an adlayer of atomic Cl on Si-terminated tetragonal WSi2(112), 1.24 nm² cell by rev-vdW-DF2 (remark: the surface itself rearranges; lies above a mixture of thinner and denser layers in rev-vdW-DF2; may be far too high, as forms that rebuild the surface were set aside) => φ (coverage 11.3 nm⁻²) 5.64 eV, Δq_Bader per adsorbate (mean, negative for electron gain) at 11.3 nm⁻² -0.68 e